Au2GeSe3 (space group Cm)
functional: PBEsol+D3(BJ)
N(E) within ~0.4 eV of E_F: 0.342 states/eV per atom